Calculated properties

We ran r2SCAN ΔSCF on r2SCAN+rVV10 geometries on a surface Zn atom (bonded to 2 O, and to 2 F of the adsorbate; level with the adsorbate-free surface's top heavy atom) beside the adsorbed product of the step WF5* → WF4* + F* (earlier: WF6 dissociates at its bond to F) on clean wurtzite ZnO(10-10) (adsorbed at a surface density of 0.75 × 10¹⁴ per cm²) (remark: its lab check passed, but had no case like this; its calibration, in a metal, may not carry over; the product may have lower forms) and found that its BE(Zn 2p3/2) relative to E_vac of the surface prior to adsorption (single-line experimental calibration) is 1026.98 eV.